Simulation summary

Formula & Space group & Functional & Result \\
\hline
C$_2$H$_8$CdCl$_3$N & #14 & r²SCAN+rVV10 & N–H nearest-neighbor distance 1.03 Å; H–C nearest-neighbor distance 1.08 Å; H–Cl nearest-neighbor distance 2.42 Å; Cd–Cl nearest-neighbor distance 2.59 Å \\
PbGaBrCl$_2$ & #11 & r²SCAN+rVV10 & formation energy per atom -1.01 eV per atom \\